Ti/Au(111) (single adatom, 3% biaxial compression) | r2SCAN+rVV10 (remark: not checked against measurements; the adatom is metastable, as it's lower once it enters or rearranges the surface; a lower route may have been missed) | barrier for exchange with a surface atom 0.471 eV
single Ru atom adsorbed on a pseudomorphic Ni single layer on Ru(0001) | r2SCAN+rVV10 (remark: not checked against measurements; the adatom is metastable, as it's lower once it enters or rearranges the surface; it may sink or react before it hops; it's partly embedded in the top layer; the program warned about an electronic state; the added element's arrangement is assumed) | barrier for exchange with a surface atom 0.348 eV
W monomer on Cu(100) with a quarter of the first-layer atoms replaced by Ni | DFT (PBEsol) (remark: not checked against measurements; probably depends on the cell's size; functionals disagree on its spin; the added element's arrangement is assumed) | barrier for exchange with a surface atom 0.454 eV
a single Ir adatom on Fe(100) | r2SCAN+rVV10 (remark: this method missed its lab check on barriers) | barrier for exchange with a surface atom 1.197 eV